Computed values

An ordered monolayer of the thiol C12H26S (R-SH → RS* + ½ H2, R = dodecyl) on bare Ru(0001) substrate (4.54 molecules/nm², 2 per cell) was studied in BEEF-vdW on rev-vdW-DF2 geometries (remark: not checked against measurements), where its reaction energy per molecule (from the uncoated surface and the gas, negative if favourable) equals -2.45 eV and its work function of the uncoated surface equals 5.23 eV. An ordered monolayer of the alkyne C6H10 (R-C≡CH → RCC* + ½ H2, R = butyl) on bare Mo(110) substrate (3.58 molecules/nm², 1 per cell) was studied in optB88-vdW on rev-vdW-DF2 geometries (remark: not checked against measurements), where its reaction energy per molecule (from the uncoated surface and the gas, negative if favourable) equals -3.68 eV. An ordered monolayer of the phosphonic acid C6H7O3P (R-PO(OH)2 → RPO3H* + ½ H2, R = phenyl) on bare Cu(100) substrate (4.51 molecules/nm², 2 per cell) was studied in optB88-vdW on rev-vdW-DF2 geometries (remark: not checked against measurements), where its reaction energy per molecule (from the uncoated surface and the gas, negative if favourable) equals -2.24 eV. An ordered monolayer of the carboxylic acid C13H26O2 (R-COOH → RCOO* + ½ H2, R = dodecyl) on bare Ta(110) substrate (4.35 molecules/nm², 1 per cell) was studied in rev-vdW-DF2 (remark: not checked against measurements; a carboxylate has bent over, and binds through its carbon too), where its reaction energy per molecule (from the uncoated surface and the gas, negative if favourable) equals -4.19 eV and its reaction energy per area (from the uncoated surface and the gas, negative if favourable) equals -18.2 eV/nm². Within r2SCAN+rVV10 on rev-vdW-DF2 geometries, an ordered monolayer of the alkene C13H26 (Si-H* + R-CH=CH2 → Si-CH2CH2R*, R = undecyl) on (111)-oriented silicon passivated with one hydrogen atom on each topmost atom (5.21 molecules/nm², 2 per cell) (remark: not checked against measurements) is found to have a reaction energy per molecule (from the uncoated surface and the gas, negative if favourable) of -1.80 eV. Within r2SCAN+rVV10 on rev-vdW-DF2 geometries, an ordered monolayer of the aminosilane C15H35NOSi (O-H* + R-SiMe2(NMe2) → O-SiMe2R* + HNMe2, R = 11-hydroxyundecyl) on silanol-terminated (101) alpha-cristobalite SiO2 with 4.9 Q³ Si-OH sites per nm² (2.45 molecules/nm², 2 per cell) (remark: not checked against measurements) is found to have a reaction energy per molecule (from the uncoated surface and the gas, negative if favourable) of -1.59 eV. An ordered monolayer of the sulfonic acid C12H26O3S (R-SO3H → RSO3* + ½ H2, R = dodecyl) on bare Co(0001) substrate (3.17 molecules/nm², 1 per cell) was studied in BEEF-vdW on rev-vdW-DF2 geometries (remark: not checked against measurements), where its reaction energy per molecule (from the uncoated surface and the gas, negative if favourable) equals -1.79 eV and its work function of the uncoated surface equals 5.14 eV. Within r2SCAN+rVV10 on rev-vdW-DF2 geometries, an ordered monolayer of the thiol C11H24OS (R-SH → RS* + H*, R = 11-hydroxyundecyl, H* on a surface anion) on alpha-phase Al2O3 with a clean exposed (0001) plane (2.56 molecules/nm², 1 per cell) (remark: not checked against measurements) is found to have a reaction energy per molecule (from the uncoated surface and the gas, negative if favourable) of -2.41 eV.